Calculated properties

| crystal | symmetry | case | functional | work function [eV] |
|---|---|---|---|---|
| ternary skutterudite Rh2Ge3Se3 | R-3 | (11-20) surface plane, outermost layer Ge2Se2, subsurface Rh4Ge2Se2 | r2SCAN meta-GGA | 4.87 |